DFT results

HCO adsorbed on Ir(211) precovered with 1.6 acac per nm², 1.82 nm² cell, acac: acetylacetonate / rev-vdW-DF2 (remark: the layer has a lower arrangement that the search missed; the search may have missed a lower arrangement of the layer) / shortest bond from adsorbate C to surface Ir: 1.94 Å / shortest bond from adsorbate O to surface Ir: 2.12 Å / C-H bond length within the adsorbate: 1.11 Å / C-O bond length within the adsorbate: 1.28 Å